Simulation summary

The V$_{\mathrm{C}}$–Be$_{\mathrm{C}}$ pair in cubic carbon [Fd$\bar{3}$m] (charge -1, spin 1/2, about Cs symmetry, nucleus: C with 3 C at 1.51 to 1.53 Å, 2.69 Å from the atom with the most spin, mean of 2 alike) was studied in HSE, where its smallest-magnitude principal value of the ¹³C hyperfine tensor equals 78.5 MHz, its intermediate-magnitude principal value of the ¹³C hyperfine tensor equals 78.7 MHz, its ¹³C hyperfine tensor eigenvalue with the largest absolute value equals 134 MHz and its core spin-polarisation contribution to the ¹³C Fermi contact term equals -20.2 MHz.
The C$_{\mathrm{i}}$–C$_{\mathrm{Si}}$ pair in 4H-silicon carbide [P6$_{3}$mc] (4H polytype, charge -1, spin 1/2, on the quasi-cubic site of Si, about Cs symmetry, nucleus: C with 4 Si at 1.86 to 1.89 Å, 4.29 Å from the atom with the most spin, mean of 2 alike) was studied in HSE, where its smallest-magnitude principal value of the ¹³C hyperfine tensor equals 9.44 MHz, its intermediate-magnitude principal value of the ¹³C hyperfine tensor equals 9.54 MHz, its ¹³C hyperfine tensor eigenvalue with the largest absolute value equals 12.6 MHz and its core spin-polarisation contribution to the ¹³C Fermi contact term equals -0.74 MHz.